At the DFT-r2SCAN level, K2Cu2TiTe4 (P42/mcm) shows a net magnetic moment μ of 0.0 μB/atom. According to DFT-r2SCAN, orthorhombic AcRhO3 (Pnma) has a net magnetic moment μ of 0.0 μB/atom.